DFT results

| Formula | Symmetry | System | Method | Result |
|---|---|---|---|---|
| Bi(01-12)/single-layer GaSe junction | - | - | r2SCAN+rVV10 | spacing 3.391 Å |
| K3NaTh2O6 | C2/c | niobium substitutional on thorium (NbTh), Wyckoff 4e, x = 0, y = 0.25, z = 0.25 | r2SCAN with HSE06 band edges | emission width at 300 K (hole capture at charge 0) 0.69 eV |
| trigonal AlPO4(10-10) deposited on monoclinic YTaO4(001) | - | - | r2SCAN+rVV10 | work of separation 0.97 J/m²; interface dipole -0.29 eV |
| CsCr4VSe8 | P-1 | - | HSE06 | computed band gap 1.03 eV |
| Ta2FePd | P4/mmm | - | r²SCAN | Curie Weiss temperature 242 K |
| AgInZrS4 | Imma | - | r²SCAN | hole polaron mass 0.95 m_e |
| NaHgAlCl4 | P21/m | - | r2SCAN+rVV10 | quadrupole coupling size (Hg) 19.9 MHz; highest NQR line (Hg) 10.3 MHz |
| MnSc2S4 | C2/m | - | r2SCAN+SOC | orbital moments (spins along b, Mn) 0.005 μB; orbital moments (spins along [−0.03 0 1], Mn) 0.005 μB |